Computed values

Crystal  System  Theory  Remark  Mean energy of the third-lowest minority-spin Nb d level in the conduction band (above the valence band edge) [eV]  Bottom of the third-lowest minority-spin Nb d level in the conduction band (above the valence band edge) [eV]  Top of the third-lowest minority-spin Nb d level in the conduction band (above the valence band edge) [eV]  Filling of the third-lowest minority-spin Nb d level in the conduction band [%]  Share on Nb of the third-lowest minority-spin Nb d level in the conduction band [%]
ZnO (P63mc) with Nb on 2.08% of the Zn sites (8.8×10²⁰ cm⁻³)  periodic array of neutral dopants, at the undoped r2SCAN lattice, site symmetry m, no spin-orbit coupling  r²SCAN  not checked against measurements; another form is close in energy, and other methods may prefer it  4.34  3.80  4.96  0.0  48